Computed values

intermetallic ScNb$_{2}$Al$_{4}$ (No. 139) | DFT-HSE06 | density of states within about 0.2 eV of the Fermi level: 0.267 states/eV per atom
Sc2O (I41/amd) | DFT-HSE06 | density of states within about 0.2 eV of the Fermi level: 0.297 states/eV per atom
Al3 Cu3 Nb1 Ta1 (P4mm, no. 99) | r2SCAN+SOC | density of states within about 0.2 eV of the Fermi level: 0.488 states/eV per atom
Sn$_{3}$SSe$_{3}$Te$_{2}$ (No. 156) | HSE12s+SOC | density of states within about 0.2 eV of the Fermi level: 0.126 states/eV per atom
intermetallic TiV$_{4}$W (No. 216) | DFT-PBEsol | density of states within about 0.2 eV of the Fermi level: 1.504 states/eV per atom | shear modulus (Hill average): 44.08 GPa | Young's modulus (Hill average): 123.5 GPa | elastic constant C11: 280.8 GPa | elastic constant C12: 169.4 GPa | elastic constant C44: 37.68 GPa
intermetallic Cd$_{2}$Cu (No. 123) | optB86b-vdW | density of states within about 0.2 eV of the Fermi level: 0.236 states/eV per atom
intermetallic HfAl$_{5}$ (No. 65), -1% uniaxial strain along [001] | TPSS | density of states within about 0.2 eV of the Fermi level: 0.521 states/eV per atom | energy relative to the unstrained cell: 0.398 meV/atom | uniaxial stress, positive in tension: -1.050 GPa
intermetallic MgAuZn (No. 6), on the lattice of MgRhZn | WC | density of states within about 0.2 eV of the Fermi level: 0.226 states/eV per atom
intermetallic TiNbVW (No. 216), at 6 GPa | DFT-r2SCAN | density of states within about 0.2 eV of the Fermi level: 1.554 states/eV per atom | mean Fermi velocity: 3.993 10⁵ m/s
intermetallic ZrRhPdAu (No. 47), +1.6% uniaxial strain along [010] | SOGGA | density of states within about 0.2 eV of the Fermi level: 0.189 states/eV per atom | mean Fermi velocity: 3.724 10⁵ m/s | energy relative to the unstrained cell: 2.493 meV/atom | uniaxial stress, positive in tension: 3.230 GPa
intermetallic IrGa$_{2}$ (No. 225) | DFT-PBEsol | density of states within about 0.2 eV of the Fermi level: 0.425 states/eV per atom | mean Fermi velocity: 8.730 10⁵ m/s | shear modulus (Hill average): 28.10 GPa | Young's modulus (Hill average): 79.42 GPa | elastic constant C11: 179.7 GPa | elastic constant C12: 138.8 GPa
titanium gold silicide TiAuSi$_{2}$ (No. 123), on the lattice of TiAuAl2 | WC | density of states within about 0.2 eV of the Fermi level: 0.589 states/eV per atom | mean Fermi velocity: 4.383 10⁵ m/s
intermetallic WRu$_{2}$Zn (No. 123) | vdW-DF3-opt1 | density of states within about 0.2 eV of the Fermi level: 0.548 states/eV per atom | mean Fermi velocity: 3.781 10⁵ m/s
intermetallic Mn$_{2}$CoGa (No. 99), on the lattice of Mn2CoAl | DFT-r2SCAN | density of states within about 0.2 eV of the Fermi level: 0.566 states/eV per atom | mean Fermi velocity: 3.218 10⁵ m/s | spin polarisation near the Fermi level: -24.22 %
Pd2PtSn (P4/mmm) | MS-B86bl | density of states within about 0.2 eV of the Fermi level: 0.264 states/eV per atom | mean Fermi velocity: 3.272 10⁵ m/s
CuO (P42/mmc) | rSCAN | density of states within about 0.2 eV of the Fermi level: 0.535 states/eV per atom | mean Fermi velocity: 3.090 10⁵ m/s